DFT results

Ni(111) on La2SiO5(100) (X1 oxyorthosilicate structure) / r2SCAN+rVV10 (remark: this method failed a lab check: a work of adhesion's change between two substrates) / work of interfacial separation per unit area 1.19 J m-2 / Wad (capped at 2γ_metal) 1.19 J m-2 / θc 121 degrees
crystalline AgW/a-Al2O3 gate stack, interfacial oxygen 2 nm⁻² / r2SCAN with HSE06 band edges (remark: a learned potential made the glass; doubtful) / p-type barrier height 3.93 eV
amorphous BNbO4 on Si / r2SCAN with hybrid band edges (remark: a learned potential made the glass; this method failed its lab check) / conduction band offset (BNbO4 relative to Si) 0.544 eV / valence band offset (hole barrier) 4.355 eV
tetragonal titanium trialuminide (101) deposited on cubic cadmium telluride (110) / r2SCAN+rVV10 with HSE06 band edges (remark: this method failed a lab check: a barrier's change between two metals on one substrate) / n-type barrier height 0.04 eV / p-type barrier height 1.25 eV
I-42m NiSi3P4(101) on P63/mmc MnTe(10-12) / r2SCAN+rVV10 with HSE06 band edges / valence band offset ΔEv (positive if lower in MnTe) -0.28 eV / conduction band offset ΔEc (positive if lower in MnTe) -0.43 eV
Nb3Ta on amorphous ZrO2 / r2SCAN meta-GGA (remark: a learned potential made the glass) / Φm of the separated electrode 3.914 eV / unrelaxed W_sep 3.391 J m-2
gold(111)/β-gallia-type gallium oxide (010) interface / r2SCAN+rVV10 (remark: this method failed a lab check: a work of adhesion's change between two substrates) / work of interfacial separation per unit area 1.14 J m-2 / Wad (capped at 2γ_metal) 1.14 J m-2 / θc 94 degrees
cubic YPt3(100) grown on orthorhombic lead chloride (100) / r2SCAN+rVV10 (remark: this method failed a lab check: work of separation) / interface separation energy 1.41 J m-2
crystalline MoTaC2 on amorphous Al2O3 / r2SCAN with HSE06 band edges (remark: a learned potential made the glass; doubtful) / p-type barrier height 4.252 eV
P in place of Si at the interface of TiSi(101) on Si(001), 1.69×10¹⁴ per cm² / HSE06 hybrid DFT (remark: an idealized interface; the same calculation in r2SCAN failed its lab check) / dopant segregation energy (interface minus Si bulk) -1.00 eV / segregation energy from bulk TiSi 0.03 eV / partitioning energy (bulk TiSi minus bulk Si) -1.03 eV / ΔΦBn (doped − undoped) -0.03 eV
antimony(0001)/palladium silicide (10−11) interface / r2SCAN+rVV10 / work of interfacial separation per unit area 1.18 J m-2 / Wad (capped at 2γ_metal) 0.60 J m-2 / θc 0 degrees / vertical distance across the interface 1.65 Å
scandium(10-10)–monolayer gallium telluride interface / r2SCAN+rVV10 (remark: the sheet didn't stay whole) / unrelaxed work of adhesion 4.563 J m-2 / out-of-plane spacing between the 2D layer and the electrode 1.108 Å / contact work function 3.659 eV / vacuum level (VL) shift due to the added sheet 1.037 eV
SrHfxTi1−xO3 (x = 0.5)/potassium metaantimonate (substrate: SrTiO3(001)) / a dielectric-dependent hybrid with spin–orbit coupling (remark: this method failed a lab check: barrier for electrons) / conduction band offset ΔEc (positive if lower in SrHf0.5Ti0.5O3) -3.680 eV
film of cubic lutetium oxide (100) on cubic gallium nitride (100) / r2SCAN+rVV10 with HSE06 band edges / valence band offset ΔEv (positive if lower in GaN) -1.75 eV / conduction band offset ΔEc (positive if lower in GaN) 0.96 eV
film of monoclinic Ga4GeO8(20-1) on 6H silicon carbide (10-10) / r2SCAN+rVV10 with HSE06 band edges / valence band offset ΔEv (positive if lower in SiC) -2.66 eV / conduction band offset ΔEc (positive if lower in SiC) -1.32 eV
crystalline Nb3Al on amorphous ZrO2 / r2SCAN with HSE06 band edges (remark: a learned potential made the glass; doubtful) / p-type barrier height 4.072 eV
film of c-BN(110) on tetragonal barium molybdate (112) / r2SCAN+rVV10 with HSE06 band edges / valence band offset ΔEv (positive if lower in BaMoO4) 1.58 eV / conduction band offset ΔEc (positive if lower in BaMoO4) 1.85 eV
tetragonal thulium oxyiodide (001) grown on cubic potassium oxide (111) / r2SCAN+rVV10 / interface separation energy 0.20 J m-2 / shortest interfacial contact distance 3.71 Å / interface dipole 0.67 eV
R-3m CuCrO2(1-102) on Fm-3m ZrO2(110) / r2SCAN+rVV10 with HSE06 band edges / valence band offset ΔEv (positive if lower in ZrO2) 1.98 eV / conduction band offset ΔEc (positive if lower in ZrO2) 0.24 eV
monolayer SnSe2 on Ru(10-11) / r2SCAN+rVV10 with HSE06 band edges (remark: the sheet didn't stay whole; this method failed a lab check: a barrier's change between two contacts, against spectra) / n-type barrier height 0.351 eV / p-type barrier height 1.084 eV
PdSn3 on a 6H-SiC(0001) substrate / r2SCAN meta-GGA / interface energy 1.61 J m-2
diruthenium phosphide on a gallium arsenide (100) substrate / r2SCAN with HSE06 band edges (remark: this method failed its lab check) / n-type barrier height 0.60 eV / p-type barrier height 0.63 eV
β′-NbRu(111) grown on orthorhombic HfGeTe4(010) / r2SCAN+rVV10 / shortest interfacial contact distance 2.69 Å / interface dipole 0.09 eV
a-Ti0.8La0.2O1.9 gate dielectric on gallium nitride / dielectric-dependent PBE0 (remark: a learned potential made the glass) / calculated forbidden gap width of the dielectric 4.832 eV